First-principles data

According to HSE06@PBE, GaAlSb2 [R3m] ((0001) biaxial strain, ε = -1%) has a calculated band gap of 1.19 eV.
At the HSE06@PBE level, Cd4Te3Se [P-43m] shows a calculated band gap of 1.33 eV.
According to PBE+rVV10L, marcasite-type ruthenium ditelluride (+2.4% strain applied along the [100] axis) has an energy relative to the unstrained cell of 5.139 meV/atom and a uniaxial stress, positive in tension of 3.014 GPa.
At the GGA-PBE level, TiCoNiSi6 [I4mm] (+4.5% strain applied along the [100] axis) (remark: doubtful) shows an energy relative to the unstrained cell of 12.73 meV/atom.
At the GGA-PBEsol level, CuHfF6 [P-1] (sheared by +4.5% between the [100] and [010] axes) (remark: doubtful) shows a shear stress of 1.496 GPa.
At the revPBE level, B4 magnesium oxide shows a shear modulus (Hill average) of 47.26 GPa, a Young's modulus (Hill average) of 123.7 GPa, an elastic constant C11 of 181.7 GPa, an elastic constant C12 of 87.37 GPa and an elastic constant C13 of 80.50 GPa. In experiments on MgO (Fm-3m), the Young's modulus is 310 GPa (ceramic, typical value). In experiments on MgO (periclase, Fm-3m), the shear modulus is 130.8 GPa (single crystal, 298 K, Hill average from single-crystal moduli).
According to PET-MAD-S 1.6 (machine-learned potential), YSc2AlN4 [C2/m] (remark: without LO-TO splitting) has a highest zone-center phonon frequency of 675 cm⁻¹.
According to GGA-PBEsol, 4Hb-tantalum disulfide has a density of states within about 0.4 eV of the Fermi level of 0.505 states/eV per atom.
At the GGA-PBEsol level, KAlSiO4 [P31c] (-3% biaxial strain in the (0001) plane, other dimensions held) shows a mean electronic relative permittivity of 2.538, a long-wavelength refractive index (mean over directions) of 1.593 and a birefringence (extraordinary less ordinary index) of 0.003. Experiment gives unstrained KAlSiO4 (kalsilite, P63) a refractive index of 1.54 (at 589 nm, single listed value) and a size of the birefringence of 0.005 (at 589 nm).
At the r²SCAN level, In3Al3N4As2 [P3m1] shows a formation energy of -0.40 eV per atom.
At the GGA-PBE level, an ultrathin sheet of MoReS4 (constrained to the MoReSe4 lattice) shows a density of states within about 0.2 eV of the Fermi level of 0.468 states/eV per atom.
At the GGA-PBE level, Ga5AlP3As3 [Cm] shows a calculated smallest direct gap of 1.147 eV.
According to optB88-vdW, Sr2SnNbO6 [P4/mmm] (at 9 GPa) has a density of states within about 0.2 eV of the Fermi level of 0.315 states/eV per atom.
At the PET-OMat-S (machine-learned potential) level, TiVW2 [P2/m] shows a bulk modulus of 207 GPa.
According to WC, Cu2AgSn [Fm-3m] (+2.25% biaxial (001) strain at constant perpendicular cell length) has a density of states within about 0.2 eV of the Fermi level of 0.221 states/eV per atom, a mean Fermi velocity of 12.00 10⁵ m/s, an energy relative to the unstrained cell of 11.33 meV/atom and a mean in-plane stress, positive in tension of 4.881 GPa.
According to rev-vdW-DF2, molybdenum trioxide-II [P2_1/m] has a shortest distance from Mo to another atom of 1.684 Å.
At the SevenNet-l3i5 (machine-learned potential) level, CuPt-ordered GaAlAs2 [R3m] (-1.5% uniaxial strain along [0001]) shows an energy relative to the unstrained cell of 1.572 meV/atom and a uniaxial stress, positive in tension of -1.409 GPa.
According to PET-OMAD-S (machine-learned potential), ZrRu3C [Pm-3m] (sheared by +3% between the [001] and [110] axes) has an energy relative to the unstrained cell of 5.599 meV/atom and a shear stress of 4.502 GPa.
According to GGA-PBEsol, Au2NiAg [F-43m] (on the lattice of Cu2NiAg) has a net magnetic moment of 0.00 μB per atom.
According to GGA-PBEsol, ZrTi3N4 [Pm-3m] (remark: doubtful) has a bulk modulus of 286 GPa.
According to SevenNet-0 (machine-learned potential), Co5Cu3 [Fmm2] ((010) biaxial strain, ε = -0.5%) has an energy relative to the unstrained cell of 0.495 meV/atom and a mean in-plane stress, positive in tension of -1.382 GPa.
At the GGA-PBE level, TaNbNi6 [Pmm2] (+1.5% biaxial strain in the (100) plane) shows a volume of 12.6 Å³ per atom.
According to GGA-PBE, Sr2RuNbO6 [I4/m] ((001) biaxial strain, ε = +1.5%) has a density of states within about 0.2 eV of the Fermi level of 0.338 states/eV per atom, a spin polarisation near the Fermi level of -85.11 %, a largest spin moment on one atom of 0.769 μB, an energy relative to the unstrained cell of 5.077 meV/atom and a mean in-plane stress, positive in tension of 4.446 GPa.
According to LDA, HfZrN2 [P-6m2] has a lattice constant a of 3.122 Å, a lattice constant c of 5.380 Å, a density of 10.89 g/cm³ and a mean distance to the nearest neighbour of 2.243 Å.